When a Zn atom (neighbours O at 1.90, 1.94, 1.98 and 2.11 Å; nearest metal Zn at 2.92 Å; 2.33 Å from the defect) at interstitial H (charge +1; as a hydroxyl; nearest metals Zn at 2.3 Å, Zn at 2.4 Å, Zn at 2.4 Å, Ga at 2.6 Å and Zn at 3.1 Å) in amorphous Ga-Zn-O with Ga:Zn = 1:5 is calculated with LAK on r²SCAN geometries (remark: such values missed their lab check; a learned potential made the glass; includes a lasting rearrangement of the glass), the quadrupole coupling C_Q of ⁶⁷Zn is 22.1 MHz and the field-gradient asymmetry η is 0.75.